{"compound": "wurtzite AlN", "space_group": "P63mc", "system": "Si on Al's site next to Ti on Al's site, charge +1, spin 1/2, about C1 symmetry, nucleus: N with 3 Al at 1.87 to 1.88 Å and 1 Ti at 2.06 Å, 2.06 Å from the atom with the most spin", "method": "DFT-HSE06", "isotropic ¹⁴N hyperfine coupling a [MHz]": -2.97, "axial ¹⁴N hyperfine coupling b (A∥ = a + 2b) [MHz]": 1.26, "quadrupole coupling eQVzz/h of ¹⁴N [MHz]": 0.42, "field-gradient asymmetry η": 0.24, "net spin on the atom (in its Voronoi cell) [electrons]": 0.026, "net s spin on the atom (in its PAW sphere) [electrons]": -0.001}
{"compound": "wurtzite GaN", "space_group": "P63mc", "system": "B_Ga-Fe_Ga associate, charge 0, spin 5/2, about C1 symmetry, nucleus: N with 3 Ga at 1.95 Å and 1 Fe at 1.96 Å, 1.96 Å from the atom with the most spin", "method": "DD-PBE0 on HSE06 geometries", "isotropic ¹⁴N hyperfine coupling a [MHz]": 5.16, "axial ¹⁴N hyperfine coupling b (A∥ = a + 2b) [MHz]": 1.03, "quadrupole coupling eQVzz/h of ¹⁴N [MHz]": -0.77, "net spin on the atom (in its Voronoi cell) [electrons]": 0.182}
{"compound": "BN", "space_group": "F-43m", "system": "Zn on B's site, charge 0, spin 1/2, about C3v symmetry, nucleus: N with 3 B at 1.53 Å and 1 Zn at 1.86 Å, with the most spin", "method": "r²SCAN on HSE06 geometries", "remark": "in a test radical the isotropic part was over 25% off the all-electron value", "isotropic ¹⁴N hyperfine coupling a [MHz]": 20.9, "axial ¹⁴N hyperfine coupling b (A∥ = a + 2b) [MHz]": 17.9}